[hybrid DFT (HSE06)] wolframite-type scandium orthotantalate, Cd replacing Sc, 1 in 4: net spin magnetization integrated over the cell = 1 μ_B, maximum site-projected spin moment = 0.233 μ_B
[rVV10] PbZnS2 in P3m1, Cl replacing S (site 4 of 4), 1 in 16 (remark: doubtful: the moment doesn't fit the electron count, so bands are partly filled on this k-mesh): net spin magnetization integrated over the cell = 0.670 μ_B, maximum site-projected spin moment = 0.101 μ_B
[DFT (r2SCAN)] ScSi2NbO8 in I-4, neutral F at an interstitial site, 48-atom cell: net spin magnetization integrated over the cell = 1 μ_B, maximum site-projected spin moment = 0.502 μ_B
[rSCAN] caesium hexachloroantimonate (CsSbCl6) in R-3, neutral Cl monovacancy, 32-atom cell: net spin magnetization integrated over the cell = 1 μ_B, maximum site-projected spin moment = 0.201 μ_B